First-principles data

r2SCAN gives NaAgIn2Te4 [I-42m, tetragonal] a hole mass (harmonic mean over directions) of 0.304 m_e.